Computed values

compound & symmetry & case & theory & remark & result \\
\hline
Rb2SnO2 & P-1 & - & r2SCAN+rVV10 & - & heat of formation -1.56 eV/atom \\
Be1 Te1 & Fm-3m & (100)-oriented surface & r²SCAN & perhaps lowered by a distortion & surface energy per unit area 0.04 J/m² \\
Mn3Pt34O40 & I4/mmm & - & r2SCAN+U & - & crystal density 12.53 g/cm^3; energy relative to competing phases 709 meV per atom; total density of states (TDOS) at E$_{F}$ 0.44 per eV per atom \\
As1 Li1 Ni1 O4 & Imma & - & Boltzmann equation in r2SCAN+U & - & κ$_{C}$/(κ$_{P}$ + κ$_{C}$) at T = 300 K (r2SCAN+U phonon BTE) 3.94 %; mean fractional linewidth ⟨Γ/ω⟩ at T = 300 K from the r2SCAN+U phonon Boltzmann equation 1.83 % \\
N2 Sc1 Zr1 & P4/mmm & - & linear response in r2SCAN & - & total EPC strength 0.42 \\
Hg2 Sr3 & P4/mbm & - & r²SCAN & - & crystal density 6.06 g/cm^3; energy relative to competing phases 5 meV per atom; E$_{coh}$ per atom 1.74 eV/atom; total density of states (TDOS) at E$_{F}$ 0.80 per eV per atom \\
O6 Sr1 Te1 V1 & P312 & - & HSE06 & without scattering by spins & 300 K lattice thermal conductivity (LTC) along a from the Peierls–Boltzmann equation using HSE06 3.91 W/m·K; b-axis lattice thermal conductivity at 300 K (HSE06, phonon BTE) 3.91 W/m·K; lattice thermal conductivity along the c axis at 300 K (BTE, HSE06) 2.53 W/m·K; average lattice thermal conductivity without isotope scattering at 300 K from the Boltzmann transport equation using HSE06 3.46 W/m·K; maximum directional lattice thermal conductivity κ$_{lat}$ at T = 300 K (BTE with HSE06 force constants) 3.91 W/m·K \\
Bi2 La1 Mg2 & P-3m1 & - & r²SCAN & - & volume per atom 30.9 Å³ per atom \\
F6 Mg1 Os1 & R-3 & - & r²SCAN & the magnetic order is undecided & largest atomic magnetic moment 1.03 μ_B; net magnetization 0.23 T; energy of the lowest non-ferromagnetic order relative to the ferromagnetic state 0.0 meV per magnetic atom \\
Ru3 Sc5 & P6$_{3}$/mcm & - & anisotropic Eliashberg theory in r2SCAN & - & r2SCAN superconducting critical temperature from the anisotropic Eliashberg equations with any spin–orbit coupling (SOC) correction applied 2.2 K \\
La3 Mn4 Sn4 & Immm & - & r²SCAN & - & median-to-maximum ratio of the plasma frequencies along the three principal axes 0.86; solar absorptance α$_{s}$ (flat surface) 49 %; light transmittance τ$_{v}$ of a layer of thickness 200 nm under daylight illumination 0.00 %; quasi-static Q$_{LSPR}$ (−ε$_{1}$/ε$_{2}$) at 555 nm 0.00; optical reflectivity at a wavelength of 555 nm 50 %; difference in %R between polarizations (λ = 555 nm) 4 points \\
Ag1 Cu4 Nd1 & F-43m & - & r²SCAN & - & bulk modulus K 112 GPa \\